Ga3InP2Sb2 [Amm2, orthorhombic]; HSE06; formation enthalpy -0.26 eV/atom
CaNaAs [F-43m, cubic]; r2SCAN; calculated energy gap 2.13 eV